Computed values

HfPd2Pt [P4/mmm, #123] was studied in r2SCAN, where its net magnetic moment μ equals 0.00 Bohr magnetons per atom. LiAuO2 [I4122] was studied in r2SCAN+rVV10, where its net magnetic moment μ equals 0.00 Bohr magnetons per atom. Within r2SCAN, Rh6IrPt4 [C2/m, #12] is found to have a net magnetic moment μ of 0.00 Bohr magnetons per atom. Within r2SCAN+rVV10, Na2Eu3 [C2/m, #12] is found to have a net magnetic moment μ of 0.00 Bohr magnetons per atom. B2 nickel monoaluminide was studied in PBEsol, where its net magnetic moment μ equals 0.00 Bohr magnetons per atom. SrB2C2 [P4/mbm, #127] was studied in r2SCAN, where its net magnetic moment μ equals 0.00 Bohr magnetons per atom. Ni2IrPt2 [I4mm, #107] was studied in r2SCAN, where its net magnetic moment μ equals 0.00 Bohr magnetons per atom. TbLuCl6 [R-3, #148] was studied in r2SCAN+rVV10 (remark: 4f moments left out), where its net magnetic moment μ equals 0.00 Bohr magnetons per atom. Within r2SCAN, sodium hafnate [C2/c, #15] is found to have a net magnetic moment μ of 0.00 Bohr magnetons per atom. Within r2SCAN, Hf2GaSb3 [P-4m2, #115] is found to have a net magnetic moment μ of 0.00 Bohr magnetons per atom. Within PBEsol, LiCaHfPd [P4/nmm, #129] is found to have a net magnetic moment μ of 0.00 Bohr magnetons per atom. Within r2SCAN, niobium phosphide [I4_1md, #109] is found to have a net magnetic moment μ of 0.00 Bohr magnetons per atom.